r2SCAN+rVV10 run on a-InGaZnO4 (6.9 OH/nm²), band of the O-H stretch of OH bonded to Ga (one mode per cell) at the reacting site after the step O-H* + AlMe3 → O-AlMe2* + CH4, 1.2 nm² cell (remark: not checked against measurements; one small patch, and a learned potential made the glass; the product may have lower forms) finished: out-of-plane IR intensity per cell = 3.9 km/mol
GGA-PBEsol run on otherwise H-passivated (110) surface of Si, band of the umbrella of SiH3 bonded to Ge (mixed with the umbrella of SiH3 bonded to Si; one mode per cell) at the reacting site after the step Si2H6(g) → SiH3* + SiH3* (at two bonded surface atoms (bare Si and bare Ge)), 1.3 nm² cell (remark: not checked against measurements; the product may have lower forms) finished: out-of-plane IR intensity per cell = 2.5 km/mol
GGA-PBEsol run on Ru(0001) covered by a quarter monolayer of hcp-hollow O in a (2×2) structure, band of the C-C stretch of CH bonded to two C and Ru (mixed with the bend of CH bonded to two C and Ru; skeletal bend at Ru bonded to two C and 9 Ru; the 4th highest in wavenumber of 4 such; one mode per cell) at the reacting site after the step RuCp2 → Ru(C5H5)* + C5H5*, 1.0 nm² cell (remark: not checked against measurements; the product may have lower forms) finished: out-of-plane IR intensity per cell = 0.0 km/mol
r2SCAN+rVV10 run on hydroxylated α-Al2O3(0001) surface with 15.3 bridging OH groups per nm², band of the bend of OH bonded to two Al and Ti (mixed with the bend of OH bonded to two Al; the highest in wavenumber of 4 such; one mode per cell) at the reacting site after the step O-SiMe3* + TiCl4 → O-TiCl3* + SiMe3Cl (earlier: SiMe3(NMe2) binds at O-H and loses NMe2 as HNMe2), 1.4 nm² cell (remark: not checked against measurements; the product may have lower forms) finished: out-of-plane IR intensity per cell = 4.1 km/mol
rev-vdW-DF2 run on Si0.5Ge0.5(100)-(2×1) with the single dangling bond of every dimer atom passivated by H, band of the Ge-H stretch of GeH bonded to three Si (one mode per cell) at the reacting site after the step Si-H* + MoO2Cl2 → Si-MoO2Cl* + HCl, 1.2 nm² cell (remark: not checked against measurements; one random arrangement of the alloy; the product may have lower forms) finished: out-of-plane IR intensity per cell = 7.4 km/mol
GGA-PBEsol run on hydroxylated monoclinic HfO2(001) slab carrying 7.6 bridging OH groups per square nanometer, band of the antisymmetric Hf-O stretch of O bonded to two Hf and Mo (mixed with the antisymmetric Mo-O stretch of O bonded to two Hf and Mo; the higher in wavenumber of 2 such; one mode per cell) at the reacting site after the step O-H* + O-MoO2Cl* → (O)2MoO2* + HCl (earlier: MoO2Cl2 binds at O-H and loses Cl as HCl), 1.1 nm² cell (remark: not checked against measurements; the product may have lower forms) finished: out-of-plane IR intensity per cell = 0.3 km/mol
GGA-PBEsol run on β-phase Si3N4 (0001) surface with areal densities of 6.0 NH2/nm² and 6.0 NH/nm², band of the symmetric N-H stretch of weakly hydrogen-bonded NH2 bonded to Si (one mode per cell) at the reacting site after the step N-HfCl3* + N2H4 → N-HfCl2(NHNH2)* + HCl (earlier: HfCl4 binds at N-H and loses Cl as HCl), 1.5 nm² cell (remark: not checked against measurements; the product may have lower forms; rough, from few k-points) finished: per-cell infrared absorption intensity summed over x and y in the surface plane = 240 km/mol
r2SCAN+rVV10 run on hydroxylated α-cristobalite SiO2(101) (single silanols, 4.9 OH/nm²), band of the torsion of OH bonded to Si (one mode per cell) at the reacting site after the step O-HfI3* + H → O-HfI2* + HI (earlier: HfI4 binds at O-H and loses I as HI), 1.6 nm² cell (remark: not checked against measurements; the product may have lower forms) finished: out-of-plane IR intensity per cell = 0.5 km/mol
GGA-PBEsol run on bare Ge(100), with buckled dimers (p(2×2)), band of the twist of CH2 bonded to C and N (mixed with the rock of CH3 bonded to C; 4 modes per cell) at the reacting site after the step Hf(NEtMe)4 → Hf(NEtMe)3* + NEtMe*, 1.3 nm² cell (remark: not checked against measurements; another conformer than in r2SCAN+rVV10; the product may have lower forms; rough, from few k-points) finished: per-cell infrared absorption intensity summed over x and y in the surface plane = 88 km/mol
GGA-PBEsol run on bare Mo(110) surface, band of the C-H stretch of CH3 bonded to Mo and Si (the lower in wavenumber of 2 such; 2 modes per cell) at the reacting site after the step SiMe3(NMe2) → SiMe3* + NMe2*, 1.1 nm² cell (remark: not checked against measurements; the product may have lower forms) finished: out-of-plane IR intensity per cell = 0.6 km/mol
r2SCAN+rVV10 run on bare W(110) surface, band of the antisymmetric C-H stretch of CH2 bonded to C and Ru (2 modes per cell) at the reacting site after the step Ru(dmbd)(CO)3 → Ru(dmbd)(CO)2* + CO* (dmbd = 2,3-dimethylbutadiene), 1.1 nm² cell (remark: not checked against measurements; the product may have lower forms) finished: out-of-plane IR intensity per cell = 0.4 km/mol
r2SCAN+rVV10 run on bare Rh(111) surface, band of the in-plane vibration of H bonded to three Rh (the higher in wavenumber of 2 such; 2 modes per cell) at the reacting site after the step H2 → H* + H* (H2 dissociates at a bond to H), 1.0 nm² cell (remark: not checked against measurements; the product may have lower forms) finished: out-of-plane IR intensity per cell = 0.1 km/mol